formula	case	method	remark	result
Mo on Al's site near the interface of amorphous Al2O3 on monolayer MoS2	2.3 Å into the amorphous Al2O3 from interface 1, at a site bonded to 4 O	r²SCAN+rVV10	one site in one model; includes a wider rearrangement of the stack; not converged with the cell's size; the same calculation in HSE06 missed its lab check	effective correlation energy U_eff at charge state +2 0.57 eV; effective correlation energy U_eff at charge state +1 1.19 eV
V_Ga near the interface of SiO2 on polar GaN surfaces	1.2-Å depth in GaN relative to interface 2, (000-1) (N-polar) GaN face adjoining SiO2, bonded to 4 N atoms	HISS	one site in one model; the defect moves or rebonds away from this site; not converged with the cell's size; an unsure charge correction; the same calculation in HSE06 missed its lab check	effective correlation energy U_eff at charge state -2 0.23 eV
extra carbon atom in an interstitial position near the Al2O3/SiC(0001) boundary (4H polytype)	1.7 Å into the 4H-SiC from interface 2, the C face, (000-1), of 4H-SiC against Al2O3, bonded to 2 C at charge +2, bonded to 2 C + 1 Si at charge -2	HSE06 hybrid DFT	one site in one model; includes a wider rearrangement of the stack; the defect moves or rebonds away from this site; not converged with the cell's size; this method missed its lab check	effective correlation energy U_eff at charge state +1 -0.52 eV; effective correlation energy U_eff at charge state 0 0.81 eV; effective correlation energy U_eff at charge state -1 1.00 eV
C interstitial near the interface of SiO2 on both c-plane faces of 4H-SiC (model no. 3)	depth 1.5 Å in 4H-SiC, interface 1, (0001) Si-face 4H-SiC against SiO2, 2 C + 1 Si coordinated (charge +2), 1 C + 3 Si coordinated (charge -2)	HISS	one site in one model; its depth differs with its charge; the same calculation in HSE06 missed its lab check	effective correlation energy U_eff at charge state -1 0.77 eV
O_i near the m-HfO2(001)/a-SiO2 interface	0.3 Å into the monoclinic HfO2 from interface 2, bonded to 2 O at charge +2, bonded to 2 Hf + 1 Si at charge -2	HSE06 hybrid DFT	one site in one model; this method missed its lab check	effective correlation energy U_eff at charge state -1 -0.60 eV
O vacancy close to the Si(001)/Si2N2O interface	0.3 Å from interface 1 in a-Si2N2O, coordinated by 2 Si	HSE06 hybrid DFT	one site in one model; includes a wider rearrangement of the stack; the carrier is trapped on other atoms nearby; not converged with the cell's size; this method missed its lab check	effective correlation energy U_eff at charge state +1 -0.38 eV
a Si vacancy near the interface of Al2O3 on Si(001)	3.0 Å into the Si from interface 2, the lower (001) face of Si against Al2O3, at a site bonded to 4 Si	HISS	one site in one model; a nearby site is lower; a lower state of another sort isn't counted; a broken-symmetry spin state; the same calculation in HSE06 missed its lab check	effective correlation energy U_eff at charge state +1 0.28 eV; effective correlation energy U_eff at charge state 0 0.86 eV
O_i in a-In-Zn-O (In:Zn = 1:5)	site that relaxes to a peroxide ion in charge state 0, with one O bonded to two In at 2.16 and 2.21 Å and the second O to two Zn at 1.97 and 2.00 Å	HISS	a learned potential made the glass; not checked against measurements, and a related check on crystals missed; a single hole may be bound too weakly; one site in one model; includes a lasting rearrangement of the glass; a lower form of another sort isn't counted	effective Hubbard correlation energy U of the defect -0.46 eV
O_i in a-In-Zn-O (In:Zn = 2:1)	at a site where it relaxes in charge state 0 to a peroxide ion, with O–In bonds of 2.21 and 2.37 Å on one O and 2.18 and 2.18 Å on the other	HSE06 hybrid DFT	a learned potential made the glass; not checked against measurements, and a related check on crystals missed; a single hole may be bound too weakly; one site in one model; includes a lasting rearrangement of the glass	effective Hubbard correlation energy U of the defect -1.55 eV
O vacancy close to the o-HfO2(100)/a-Al2O3 heterointerface	4.2 Å from interface 1 in a-Al2O3, coordinated by 3 Al	TASK	one site in one model; not converged with the cell's size; a lower structure may be missing; the same calculation in HSE06 missed its lab check	effective correlation energy U_eff at charge state +1 -0.68 eV
Ga vacancy in the interface region of an Al2O3 overlayer on Ga-terminated GaAs(001)	IF 1, upper cation-terminated (001) GaAs face against Al2O3, depth 0.1 Å in GaAs, NN: 2 As, 3 O	TASK	one site in one model; includes a wider rearrangement of the stack; the defect moves or rebonds away from this site; not converged with the cell's size; the same calculation in HSE06 missed its lab check	effective correlation energy U_eff at charge state 0 0.36 eV
interstitial H near the interface of Si3N4 on Si(001)	0.4 Å into the amorphous Si3N4 from interface 1, bonded to 1 N at charge +1, bonded to 1 Si at charge -1	HSE06 hybrid DFT	one site in one model; its rebonding leaves an atom further out short of a bond; its depth differs with its charge; this method missed its lab check	effective correlation energy U_eff at charge state 0 -1.39 eV
W on Si's site near the interface of Si4O5N2 on Si(001)	1.4 Å into the amorphous Si4O5N2 from interface 2, at a site bonded to 1 N + 3 O	r2SCAN meta-GGA	one site in one model; includes a wider rearrangement of the stack; the same calculation in HSE06 missed its lab check	effective correlation energy U_eff at charge state +1 1.03 eV
vacancy on the P site near the interface of Al2O3 and In-terminated InP (001)	interface 1 (Al2O3 on the upper cation-terminated (001) face of InP), 2.0 Å into InP, bonded to 4 In	HISS	one site in one model; includes a wider rearrangement of the stack; a charge may be bound only by the small cell; the same calculation in HSE06 missed its lab check	effective correlation energy U_eff at charge state +1 1.87 eV
an O vacancy near the interface of Hf0.5Zr0.5O2/SiO2 on Si(001)	0.1 Å into the amorphous SiO2 from interface 2, the first interface of SiO2 with Hf0.5Zr0.5O2, at a site bonded to 1 Hf + 1 Si + 1 Zr	r2SCAN meta-GGA	one site in one model; not converged with the cell's size; the same calculation in HSE06 missed its lab check	effective correlation energy U_eff at charge state +1 0.08 eV
a Ge vacancy near the interface of SiO2 on relaxed Si0.25Ge0.75(001)	2.1 Å into the Si0.25Ge0.75 from interface 2, at a site bonded to 2 Ge + 2 Si	HISS	one site in one model; the carrier is trapped on other atoms nearby; not converged with the cell's size; the same calculation in HSE06 missed its lab check	effective correlation energy U_eff at charge state 0 0.30 eV; effective correlation energy U_eff at charge state -1 0.55 eV
vacant oxygen site near the boundary between amorphous SiO2 and the (-201) face of β-phase Ga2O3	β-Ga2O3 side of interface 1, 2.9 Å deep, site bound to 4 Ga atoms	HISS	one site in one model; not converged with the cell's size; the same calculation in HSE06 missed its lab check	effective correlation energy U_eff at charge state +1 -1.00 eV; effective correlation energy U_eff at charge state -1 -1.18 eV
C dangling-bond defect with three C back-bonds near the SiO2/diamond(111) interface	0.9 Å into the diamond from interface 2	HISS	one site in one model; the same calculation in HSE06 failed its lab check on Si and SiC	effective correlation energy U_eff at charge state 0 3.60 eV